Calculated properties

aqueous [Cu(NH2OH)3]⁺, trigonal planar, singlet, ligand bound by 3 amine N, protonated at O on N ×3; ligand, in any protonation state: hydroxylamine / B3LYP-D4/C-PCM with 12 explicit outer waters (remark: a species may have a lower form) / mean copper–amine nitrogen bond length: 2.034 Å / number of H-bonds donated to outer-shell waters: 4 / count of accepted hydrogen bonds from outer-sphere water: 3